First-principles data

pre-reaction complex for the gas-phase abstraction reaction RhCl3 + SiCl3 → RhCl2 + SiCl4, S = 1/2 by ωB97X-D3(BJ) => Rh···Si separation in the additional bonding contact between the reactants 2.27 Å, Rh-Si Mayer bond order (extra bond between the reactants) 0.96, total Hirshfeld charge of the reactant 1 fragment -0.06 e, α minus β electron population on the first reactant's atoms 1.03